DFT results

Q: What does r2SCAN ΔSCF on HSE06 geometries give for an O atom (bonded to 1 Al at 1.86 Å and 2 Zr at 2.05 to 2.13 Å; 2.9 Å from the defect's centre; 1.6 Å into the amorphous ZrO2 from the interface) at an O vacancy (charge +1; spin moment 1 μB; 3.1 Å into the amorphous ZrO2 from the interface) in a stack of amorphous ZrO2 film on amorphous Al2O3 (remark: atoms' shifts narrowly missed their lab check; one small model of the interface; the mean of any spin-split line; includes a wider rearrangement of the stack)?
A: The O 1s binding energy shift with respect to the same atom without the defect is 0.52 eV.

Task: estimate the scalar-relativistic r2SCAN result for the H + Cs system (two neutral atoms in free space) (lowest electronic state identified).
Answer: E(HOMO) at a distance of 0.25 Å -2.60 eV, E(HOMO) at a distance of 0.3 Å -2.37 eV, E(HOMO) at a distance of 0.35 Å -2.37 eV, E(HOMO) at a distance of 0.4 Å -2.23 eV, E(HOMO) at a distance of 0.45 Å -2.83 eV and E(HOMO) at a distance of 0.5 Å -2.96 eV

Task: estimate the B2GP-PLYP-D3(BJ)//ωB97X-D3(BJ) result for the formation of the WCl4⁺/O⁻ ion pair in electron collisions with free WOCl4 molecules (remark: not checked against measurements).
Answer: thermochemical threshold at 0 K 13.00 eV

Task: estimate the r2SCAN+rVV10 result for pyrrole adsorbed on Si(100)-(2×1), with one Cl on each dimer atom (undissociated, 0.85 molecules/nm²).
Answer: sum of the net atomic Bader charges over the adsorbate 0.04 e and vacuum energy level shift on adsorption 0.16 eV

Task: estimate the r2SCAN with HSE06 band edges result for B on N's site in GaAl7N8 (space group Cm) (an ordered alloy, on the 4b site with 3 Al + 1 Ga neighbours at a mean 1.90 Å, in the growth that favours it most, with chemical potentials relative to the elements of -1.45 eV for B and -1.3 eV for N) (remark: an unsure finite-size correction; not checked against measurements).
Answer: E_form at the VBM (q = +4) 0.77 eV and E_form at the VBM (q = +3) 2.25 eV

Task: estimate the HSE06 on r2SCAN+rVV10 geometries result for w-AlN with 50% Sc on the cation sublattice, ordered as complete columns parallel to c (Al24Sc24N48 supercell, zero stress) (remark: this method missed its lab check).
Answer: calculated bandgap (counting any defect levels) 3.79 eV

Q: What does r2SCAN+rVV10//rev-vdW-DF2 give for the dissociation of SiI3OH* into SiI2OH* and I* on Si-terminated hexagonal MoSi2(10-11) (remark: the same calculation in rev-vdW-DF2 missed its lab check)?
A: The reaction barrier measured from the adsorbed reactant is 0.71 eV and the ETS relative to the gas-phase reactant is -0.13 eV.

Q: What does r2SCAN ΔSCF on HSE06 geometries give for a Si atom (bonded to 1 O at 1.71 Å and 2 Si at 2.45 Å; 0.0 Å from the defect's centre; at the Si/SiO2 interface at the channel's lower face) at a Si dangling bond (backed by two Si and one O) (charge -1; at the Si/SiO2 interface at the channel's lower face) in a stack of HfO2/SiO2/Si(001) structure with nitridation of the SiO2 layer (remark: atoms' shifts narrowly missed their lab check; one small model of the interface; the frozen core made Si's shifts 12% too large in test molecules)?
A: The Si 2p binding energy shift with respect to the same atom without the defect is -1.61 eV.

Q: What does HISS give for a •O≡Hf3 center near the interface of a-HfO2 with single-layer MoS2 (depth in a-HfO2 = 2.0 Å, relative to interface 1) (remark: one site in one model; the glass itself may hold the carrier; the carrier is trapped on other atoms nearby; the same calculation in HSE06 missed its lab check)?
A: The CTL (0/-1) referenced to the VBM of single-layer MoS2 is 0.46 eV.

Q: What does LAK on r2SCAN geometries give for an H atom (neighbours Zn at 1.81 Å (which has 4 O), Zn at 1.94 Å (4 O); nearest O at 2.32 and 2.58 Å) with the most spin in its sphere at interstitial H (charge 0; as H on metal; nearest metals Zn at 1.8 Å, Zn at 1.9 Å, Ga at 2.5 Å, Zn at 2.8 Å and Ga at 3.2 Å) in amorphous InGaZnO4 (cooled at 3 K/ps) (remark: a learned potential made the glass; the structure isn't a minimum in HSE06; this form is never the stable one in HSE06)?
A: The isotropic part of the ¹H hyperfine tensor is 766 MHz, the A_min(¹H) (hyperfine principal value of smallest magnitude) is 765 MHz, the principal value of A(¹H) with the second-largest magnitude is 765 MHz and the ¹H HFCC (largest-magnitude principal component) is 767 MHz.

Task: estimate the transition-state theory on optB88-vdW//r2SCAN+rVV10 result for trichloro(cyclopentadienyl)hafnium adsorbed on bare W(110) (1.13 nm² cell, gas at 10 Pa) (remark: not checked against measurements; the adsorbed molecule has a nearly broken bond).
Answer: log10 of the equilibrium fractional coverage by the intact molecule at 250 °C, ignoring reactions 0.0

Q: What does DFT (PBEsol) give for polar orthorhombic (Pca21) ZrO2 with 12.5% Si on the cation sites, the dopants filling adjacent cation planes in turn, normal to the a axis (unstressed Zr28Si4O64 supercell, single-domain, long axis labelled 1, positive 3 along the polarization relative to the fluorite parent phase) (remark: not checked against measurements)?
A: The elastic constant C11 is 325 GPa, the elastic constant C22 is 355 GPa, the elastic constant C33 is 359 GPa, the elastic constant C23 is 135 GPa, the elastic constant C13 is 118 GPa and the elastic constant C12 is 142 GPa.